At the r2SCAN+rVV10 level, perovskite BaTiO₃ with 1 Ba replaced by Ca and 1 Ti by Zr in a supercell of 8 formula units (one quasi-random cell, stress-free) (remark: not checked against measurements) shows an E_form from 0.875 perovskite-type BaTiO₃ and 0.125 perovskite-type CaZrO₃ of 52.6 meV per formula unit.